Task: estimate the DFT-PBE result for SnHfSr₃O₇ (space group I4mm).
Answer: average volume per atom 15 A^3/atom